{"formula": "CaMnF6", "sg": "R-3, No. 148", "case": "Sn incorporated on the Ca sublattice, 1 in 4", "xc": "r2SCAN+rVV10", "net μ_spin per cell [μ_B]": 14, "maximum local spin moment [μ_B]": 3.135}
{"formula": "KCuTe", "sg": "P63/mmc, No. 194", "case": "(11-20) face, 6.6 Å film", "xc": "hybrid DFT (HSE06)", "calculated minimum vertical band gap [eV]": 2.604}
{"formula": "SrSn2Se3", "sg": "P-3m1", "xc": "DFT (r2SCAN)", "effective mass of electrons [m₀]": 0.19}
{"formula": "CuCdGaS3", "sg": "Cm, No. 8", "case": "P incorporated on the S sublattice (next to 2 Cd, 1 Cu and 1 Ga), 1 in 18", "xc": "vdW-DF3-opt1", "remark": "doubtful: it includes the strain energy of another functional's geometry", "energy of substitution [eV]": 1.64}
{"formula": "IrNiGe2Si2", "sg": "R-3m, No. 166", "case": "Al incorporated on the Ge sublattice, 1 in 8", "xc": "hybrid DFT (HSE06)", "density of states within about 0.4 eV of the Fermi energy [states/eV per atom]": 0.219}
{"formula": "Ag3Cu4", "sg": "I4mm, No. 107", "xc": "DFT (LDA)", "remark": "doubtful: it includes the strain energy of another functional's geometry", "formation energy [eV atom⁻¹]": 0.10}
{"formula": "Zr4InSiC2", "sg": "P-6m2", "case": "neutral In vacancy, 32-atom cell, from the pure elements", "xc": "DFT (r2SCAN)", "formation enthalpy [eV]": 2.82}
{"formula": "Mg2AsP7", "sg": "P1", "xc": "hybrid DFT (HSE06)", "formation energy [eV atom⁻¹]": -0.36}